1. Ca2Cu3Ga [#194]: r²SCAN resistivity times mean free path along worst axis 24.6 ×10⁻¹⁶ Ω m²
2. CrNi8Ir2 [#12]: r²SCAN resistivity times mean free path along worst axis 14.1 ×10⁻¹⁶ Ω m², spin polarisation of current -9 %
3. HfZrMnRu [P4mm]: r²SCAN resistivity times mean free path along worst axis 12.4 ×10⁻¹⁶ Ω m², spin polarisation of current 14 %
4. ScNiGaN [#129]: r²SCAN resistivity times mean free path along worst axis 21.3 ×10⁻¹⁶ Ω m²
5. MgSnTe2 [#166]: r2SCAN+rVV10 resistivity times mean free path along worst axis 900 ×10⁻¹⁶ Ω m²
6. CuGeAs2 [#122]: r²SCAN resistivity times mean free path along worst axis 17.3 ×10⁻¹⁶ Ω m²
7. Sc11Pd4Zn9 [Cmmm]: r²SCAN resistivity times mean free path along worst axis 27.3 ×10⁻¹⁶ Ω m²
8. Cr2IrC [#160]: r²SCAN resistivity times mean free path along worst axis 18.1 ×10⁻¹⁶ Ω m²
9. CaLa2Ni4In2 [#12]: r²SCAN resistivity times mean free path along worst axis 27.9 ×10⁻¹⁶ Ω m²
10. CaYPt [#12]: r²SCAN resistivity times mean free path along worst axis 23.0 ×10⁻¹⁶ Ω m²
11. CrRh2Pd [#166]: r²SCAN resistivity times mean free path along worst axis 22.8 ×10⁻¹⁶ Ω m²
12. Fe2RhPt [P4/mmm]: r²SCAN resistivity times mean free path along worst axis 20.0 ×10⁻¹⁶ Ω m²